First-principles data

formula; space group; case; functional; remark; result
KHBr2; P6_3/mmc; -; DFT (LDA); doubtful: it includes the strain energy of another functional's geometry; E_f -1.24 eV atom⁻¹
Mo2NbSe2Te4; P3m1; pressure: 3 GPa; r2SCAN+rVV10; -; mean atomic volume 23.5 Å3/atom